First-principles data

Q: What does HSE06 (partly with r²SCAN force constants) + T-matrix and Boltzmann transport give for Mo_In in bixbyite In2O3 [Ia-3] (C2-symmetric In site, charge +2, 1 unpaired electron, no free-carrier scattering) (remark: the same calculation in r2SCAN missed its lab check on dopants that give free carriers; the defect's scattering is probably a little low; leaves out scattering by the defect's spin or reorientation)?
A: The concentration of defects at which the phonon thermal conductivity at 300 K falls by 10% is 8.9e+19 per cm³.

Q: What does LAK on r²SCAN geometries give for an O atom (bonded to 1 In and 3 Ga; 2.41 Å from the defect) at interstitial H (charge -1; as H on metal; nearest metals Ga at 1.6 Å, Ga at 1.6 Å, Ga at 2.5 Å, Ga at 3.1 Å and Ga at 3.3 Å) in amorphous In-Ga-Zn-O (In:Ga:Zn = 1:4:1) (remark: such values missed their lab check; a learned potential made the glass; usually not the lowest form at this charge; includes a lasting rearrangement of the glass)?
A: The oxygen-17 quadrupolar coupling C_Q is -3.84 MHz.

Task: estimate the r²SCAN+rVV10 result for the etch step (*Si)(*SiH)2Si• + Br2(g) → (*Si)(*SiH)2SiBr + Br(g) (the dangling bond taking Br from Br2) on (110)-oriented silicon in which every top surface atom carries one H atom (1.25 nm² cell) (remark: its k-points omit Γ, so the gap may be too wide).
Answer: slab HOMO energy vs. vacuum before the reaction step -5.07 eV, lowest unoccupied orbital energy of the initial slab on the absolute vacuum scale -3.87 eV, top of the slab's occupied states relative to vacuum at the end of the step, with any evolved gas removed -5.47 eV and lowest unoccupied orbital energy ε_LUMO of the slab relative to E_vac (post-step, any volatile product removed) -3.39 eV

Task: estimate the optB88-vdW//rev-vdW-DF2 result for Mo(N(CH3)2)4 adsorbed on the Mo(110) surface carrying 14.3 preadsorbed Zn atoms per nm² (1.75 nm² cell) (remark: the same calculation in rev-vdW-DF2 missed its lab check on clean surfaces; an adsorbed state may be short-lived; it binds differently on the clean surface).
Answer: change in adsorbate binding energy from the clean surface (positive = weakened, negative = strengthened) 2.84 eV

Q: What does binary-encounter-Bethe (BEB) theory on G0W0 levels//ωB97X-D3(BJ) give for gaseous Ti(SH)3 (name: tris(sulfanyl)titanium) (remark: not checked against measurements)?
A: The maximum total electron ionization cross section σ_max is 16.6 Å² and the position of the maximum in the electron ionisation cross-section is 62 eV.

Task: estimate the r²SCAN result for an O atom (bonded to 1 In and 3 Zn; 3.56 Å from the defect) at interstitial H (charge -1; as H on metal; nearest metals Zn at 1.7 Å, In at 1.9 Å, Zn at 2.8 Å, Zn at 3.0 Å and Zn at 3.4 Å) in amorphous In-Zn oxide (In:Zn = 2:1) (remark: such values missed their lab check; a learned potential made the glass; usually not the lowest form at this charge; includes a lasting rearrangement of the glass).
Answer: oxygen-17 quadrupolar coupling C_Q 3.25 MHz and electric field gradient asymmetry parameter 0.15

Task: estimate the HSE06-D3(BJ)//r²SCAN+rVV10 result for the ligand transfer O* + BF3 → O-BF2* + F*, which hands F to a top Zn atom (originally bonded to 3 O) on ZnO(10-10) (wurtzite, P6_3mc, bare surface) (1.34 nm² cell) (remark: not checked against measurements; a higher saddle may lie on the way; the saddle covers only part of the step).
Answer: barrier height for the reverse reaction 0.09 eV

Task: estimate the G0W0 from r²SCAN + r²SCAN relaxation energies result for Ag_i in ordered Hf0.5Zr0.5O2 [P-1] (an ordered alloy) (remark: a lower state may be missing; less sure for a partly filled d or f shell; the carriers may be the host's own; an unsure finite-size correction; the host's gap may be too narrow; not converged with the cell's size; not checked against measurements).
Answer: charge-state transition level (3+/2+) referenced to the VBM 1.11 eV